Computed values

Cu7Al7Cr6Se20 (C2) was studied in r²SCAN+rVV10, where its volume equals 22.1 Å³ per atom.